First-principles data

## gas-phase protolysis TiCpCl3 + HCl → TiCl4 + CpH
ωB97X-D3(BJ) results
Ti–C bond distance (reacting bond, first reactant): 2.32 Å
Mayer bond index for the Ti-C bond that reacts in the first reactant: 2.13
q$_{Hirshfeld}$(Ti) in the first reactant: 0.35 e
length of the reacting H–Cl bond in the second reactant: 1.28 Å
Mayer bond order (MBO) of the reactive H–Cl bond in the second reactant: 0.99

## cubic Rh (space group Fm$\bar{3}$m, No. 225), pair of substitutional titanium (replacing rhodium) and interstitial carbon atoms, 108-atom host supercell
r2SCAN results
Ti–C interatomic distance (most energetically favourable geometry identified): 3.36 Å